PBEsol predicts that cubic TaN (cell and coordinates from the r²SCAN meta-GGA) (remark: the lattice has imaginary phonons at 295 K in one or more functionals) has a mean Fermi velocity of 11.1 ×10⁵ m/s.

r2SCAN+rVV10 predicts that the monoclinic P21/c phase of Hf0.5Zr0.5O2 with 3.12% uncompensated vacancies on the O sublattice (on a (111) polar-phase template at +2% epitaxial strain, in its own energetically favored orientation, one Hf16Zr16O62 quasirandom configuration) has a density of 8.241 g/cm³ and an effective polar phonon frequency of 343 cm-1.

PBEsol on r2SCAN geometries predicts that interstitially incorporated Mo in amorphous GeO2 (charge state +1, averaged over cells) (remark: not checked against measurements; a learned potential made the glass; charge or spin leaves the guest in some cells; a lower path may be missing) has a barrier to migrate 10 Å from its lowest site of 4.58 eV.

HSE06 on r2SCAN+rVV10 geometries predicts that bilayer H-MoTe2 at 0° twist with the stacking sequence AbA BcB (biaxial strain of -2%, stacking sequence read from the bottom up, capital letters denote anions) (remark: not checked against measurements) has a valence band maximum relative to the vacuum above (at K) of -5.127 eV, a share of the valence band maximum on layer 1 from the bottom of 1 %, a share of the valence band maximum on layer 2 from the bottom of 99 %, a conduction band minimum relative to the vacuum above (at 0.58 of the way from Γ to K) of -3.708 eV, a share of the conduction band minimum on layer 1 from the bottom of 58 % and a share of the conduction band minimum on layer 2 from the bottom of 42 %.

harmonic transition-state theory on RPBE//rev-vdW-DF2 predicts that the reaction Ru(chd)(CO)3* → Ru(chd)(CO)2* + CO* on Ru(0001) precovered with 3.8 NH per nm² (1.59 nm² cell, chd: 1,3-cyclohexadiene) (remark: may be too fast, as any rise to the separated fragments isn't counted) has a log10 of the forward rate constant in s⁻¹ (200 °C) of 12.8, a log10 of the forward rate constant in s⁻¹ (300 °C) of 12.9, a log10 of the forward rate constant in s⁻¹ (400 °C) of 12.9 and a log10 of the reaction probability per collision from the gas (300 °C, if the layer doesn't block it) of -2.9.

r²SCAN predicts that interstitial O in alpha-quartz SiO2 [P3221] (in its lowest form at each charge) (remark: not checked against measurements) has a lowest principal value of the elastic dipole (positive if it expands the crystal) (charge -2, Fermi level at the valence band top) of -0.3 eV, a middle principal value of the elastic dipole (positive if it expands the crystal) (charge -2, Fermi level at the valence band top) of 8.5 eV and a highest principal value of the elastic dipole (positive if it expands the crystal) (charge -2, Fermi level at the valence band top) of 10.0 eV.

r²SCAN gives an ordered alloy with Bi substituting for 1 of 16 Si atoms in Si [No. 227] (F-43m Si15Bi cell, zero net charge, (111)[11-2] shear deformation with all other strains free to relax) a distance between the Si-Bi neighbours that the load stretches most (at 49% shear strain) of 2.815 Å.

DD-r2SCAN gives a Cr substitutional on Hf in monoclinic HfO2 (lowest-energy configuration for each charge state) (remark: the supercell may bias an open shell's anisotropy; not checked against measurements) a lowest principal value of the elastic dipole (positive if it expands the crystal) (charge -2, Fermi level at the valence band top) of 1.1 eV, a middle principal value of the elastic dipole (positive if it expands the crystal) (charge -2, Fermi level at the valence band top) of 4.9 eV and a highest principal value of the elastic dipole (positive if it expands the crystal) (charge -2, Fermi level at the valence band top) of 11.7 eV.

rev-vdW-DF2 gives an ordered monolayer of the amine C12H27N (R-NH2 → RNH2*, R = dodecyl) on pristine Mo(110) (4.09 molecules/nm², 2 per cell) (remark: not checked against measurements) a reaction energy per molecule (from the uncoated surface and the gas, negative if favourable) of -1.98 eV, a reaction energy per area (from the uncoated surface and the gas, negative if favourable) of -8.1 eV/nm² and a work function of the uncoated surface of 4.84 eV.

LAK on r2SCAN geometries predicts that a Ga atom (with a share of the trapped electrons; neighbours O at 1.89, 1.94 and 1.95 Å; nearest metal In at 2.81 Å; 1.81 Å from the defect) at an O vacancy holding one H (charge -1; as H on metal; the missing O was bonded to 1 In, 2 Ga and 1 Zn; nearest metals Ga at 1.8 Å, In at 2.0 Å, In at 2.2 Å, Zn at 2.5 Å and In at 3.2 Å) in amorphous multicomponent oxide with In, Ga and Zn cations in a mole ratio of 1:2:1 (remark: such values missed their lab check; a learned potential made the glass; the structure isn't a minimum in HSE06; metals trap two of the electrons, and in HSE06 such forms are almost never as stable as charge +1) has a quadrupole coupling C_Q of ⁷¹Ga of -20.0 MHz and a field-gradient asymmetry η of 0.53.

B3LYP-D4/C-PCM predicts that transition state 1 of the Si(NH2)3-NHSi(NH2)3 + OH⁻ reaction in water (Si-N cleavage, silicon nitride cluster model) (3 further explicit waters, etchant at 1 mol/L, associative path; at this point: Si-O forms) has a Si-N distance (bond to the leaving group) of 1.734 Å, a magnitude of the imaginary frequency of 156 cm-1, a Si-O distance (forming bond) of 2.489 Å and an angle between the forming bond and the bond to the leaving group of 78 degrees.

r2SCAN+rVV10 gives an isolated Al2O3(001) slab of 6 cation layers built from the θ phase (C2/m) (planes indexed in a 11.8 × 2.9 × 5.6 Å lattice, (2×1) surface mesh, loading of 2 HF/34 Å² on each face) (remark: not checked against measurements; sensitive to the arrangement of H; the k-mesh can miss a band edge) an electron affinity (from the bulk band edge, mean of both faces) of 2.66 eV.

CCSD(T)//ωB97X-D3(BJ) predicts that the gas-phase proton-transfer reaction MoF6 + N2H4 → Mo(NH2NH)F5 + HF (remark: the same calculation in ωB97M-V missed its lab check on activation energies; its basis overbinds saddles with such heavy atoms, so the barrier is probably too low) has an activation enthalpy at 298 K (from separated reactants, singlet path) of 18.0 kJ/mol.

LC-ωPBE-D3(BJ)/SMD//B3LYP-D4 with no outer waters gives the aqueous conversion of [Co(NO3)2(H2O)3] (distorted pentagonal bipyramidal, quartet, ligand bound by 4 O) to [Co(NO3)2(H2O)3] (octahedral, quartet, ligand bound by 3 O) (ligand, in any protonation state: nitrate) (remark: not checked against measurements) a standard Gibbs energy change at 25 °C of 1.1 kJ/mol.

HSE06 (relaxed in HSE06) + transition-state theory with r2SCAN prefactors predicts that an O vacancy capturing one H in amorphous Ga-Zn-O (Ga:Zn = 5:1) (mean of the values at the individual sites) (remark: a learned potential made the glass; not checked against measurements) has a log10 of the lowest-barrier hop's rate per second (charge +1, from H on metal to a hydroxyl, at 100 °C) of -2.6, a log10 of the lowest-barrier hop's rate per second (charge +1, from H on metal to a hydroxyl, at 250 °C) of 1.8 and a log10 of the lowest-barrier hop's rate per second (charge +1, from H on metal to a hydroxyl, at 400 °C) of 4.4.

HSE06 on r2SCAN geometries gives a Zn atom (bonded to 5 O; to 4 O without the defect; 2.49 Å from the defect) at interstitial H (charge +1; as a hydroxyl; nearest metals Ga at 2.4 Å, Zn at 2.5 Å, Zn at 2.6 Å, Zn at 2.8 Å and Ga at 2.9 Å) in amorphous In-Ga-Zn oxide (In:Ga:Zn = 1:1:2) (remark: such values missed their lab check; a learned potential made the glass) a quadrupole coupling C_Q of ⁶⁷Zn of -26.2 MHz.